When AlGaSe3 [Pmm2] (1 + 1 superlattice) is calculated with DFT-PBEsol, the formation energy per atom is -0.67 eV per atom.
When AlB2-type NbB$_{2}$ is calculated with DFT-HSE06, the formation energy per atom is -0.81 eV per atom. Experimentally, it has a formation enthalpy of -251.2 kJ/mol (298 K).
When MnCu4ZnAl2 [P4/mmm] is calculated with DFT-r2SCAN (remark: doubtful: it includes the strain energy of another functional's geometry), the formation energy per atom is -0.18 eV per atom.
When tetragonal CoSi$_{2}$ [I4/mcm] is calculated with mBEEF (remark: doubtful: it includes the strain energy of another functional's geometry), the formation energy per atom is -0.27 eV per atom. Experiment gives CoSi2 (Fm-3m) a formation enthalpy of -24.6 kcal/mol (298 K).
We ran DFT-r2SCAN on monoclinic MgAl$_{2}$Se$_{2}$S$_{2}$ [C2] (1/1 SL) and found that its formation energy per atom is -1.29 eV per atom.
When hexagonal NbTaGa [P6$_{3}$/mmc] is calculated with SevenNet-0 (machine-learned potential), the formation energy per atom is -0.23 eV per atom.
When tetragonal NbZn$_{2}$Tl [P4/mmm] is calculated with DFT-PBEsol, the formation energy per atom is 0.07 eV per atom.
When monoclinic K$_{4}$Ge$_{4}$As$_{2}$SbP [Cm] is calculated with DFT-PBEsol, the formation energy per atom is -0.28 eV per atom.